Computed values

Within r2SCAN+rVV10, the band of the rock of CH3 bonded to N (mixed with the C-C stretch of CH bonded to two C and Hf; the 2nd highest in wavenumber of 3 such; 3 modes per cell) at the reacting site after the step O-H* + HfCp(NMe2)3 → O-Hf(C5H5)(NMe2)2* + HNMe2 on α-cristobalite SiO2(101) with 4.9 single silanols per nm² (1.6 nm² cell) (remark: the product may have lower forms) is found to have a relative contribution of the named vibration to the band of 60 %.
Within r2SCAN+rVV10, the band of the wag of SiH2 bonded to two Si (one mode per cell) at the reacting site before the step Si2H5* → SiH* + SiH4(g) (at two bonded surface atoms (Si-Si2H5 and Si-H)) on otherwise hydrogen-covered silicon (110) face (cell area 1.3 nm²) is found to have a relative contribution of the named vibration to the band of 75 %.